Computed values

Compound  Space group  System  Theory  Remark  Result
HfTaCN  R3m  -  SCAN  -  density of states N(E) averaged over approximately E_F ± 0.2 eV 0.287 states/eV per atom; mean carrier speed at the Fermi energy 7.812 10⁵ m/s
Al3TaTi2  P4/mmm  -  LDA  -  density of states N(E) averaged over approximately E_F ± 0.2 eV 0.695 states/eV per atom
W3GeSi5  Fmm2  +3% biaxial strain in the (001) plane  r2SCAN+D3(BJ)-ATM  doubtful: the average over energy may be far from the value at the Fermi level itself, and can even change the other way  density of states N(E) averaged over approximately E_F ± 0.2 eV 0.080 states/eV per atom
Ni2Pt2GeSi3  Pm  -  PBE  -  density of states N(E) averaged over approximately E_F ± 0.2 eV 0.316 states/eV per atom